* hexagonal CuNiTa (space group P-6m2): rMS-RPBEl (remark: doubtful: it includes the strain energy of another functional's geometry) heat of formation -0.11 eV/atom
* RbAuC2 (space group P4/mmm), Ba substituting for Rb, 1 in 8: HSE06 substitutional energy -0.64 eV
* BaPdSn (space group P213), (001) surface, 14.2 Å film: BEEF-vdW density of states within about 0.2 eV of the Fermi energy 0.540 states/eV per atom
* tetragonal Cd3S3Te2Zn2 (space group I-4m2), (100) slab, t_film = 6.3 Å: PBEsol electron affinity (EA) 4.12 eV